Calculated properties

Q: What does r²SCAN+rVV10 on rev-vdW-DF2 geometries give for an ordered monolayer of the thiol C11H24OS (R-SH → RS* + ½ H2, R = 11-hydroxyundecyl) on pristine (111) facet of Cu (1-molecule cell, 3.64 molecules/nm²) (remark: not checked against measurements; without the metal adatoms that real thiolates bind)?
A: The average reaction energy per adsorbate (uncoated surface and gas as reference, negative = favourable) is -2.40 eV.

Q: What does rev-vdW-DF2 give for an ordered monolayer of the phosphonic acid C8H19O3P (R-PO(OH)2 → RPO3H* + H*, R = octyl, H* on a surface anion) on unmodified HfO2(001) in the monoclinic phase (2-molecule cell, 2.53 molecules/nm²) (remark: not checked against measurements; protons moved, so the layer isn't quite the equation's product; includes a rearrangement of the surface)?
A: The average reaction energy per adsorbate (uncoated surface and gas as reference, negative = favourable) is -4.27 eV and the reaction energy per unit area relative to the uncoated surface and gas-phase molecules (negative = favorable) is -10.8 eV/nm².

Q: What does r²SCAN+rVV10 on rev-vdW-DF2 geometries give for an ordered monolayer of the carboxylic acid C12H24O3 (R-COOH → RCOO* + H*, R = 11-hydroxyundecyl, H* on a surface anion) on bare α-Al2O3(0001) (5.11 molecules per nm², 1 per cell) (remark: not checked against measurements)?
A: The average reaction energy per adsorbate (uncoated surface and gas as reference, negative = favourable) is -3.18 eV.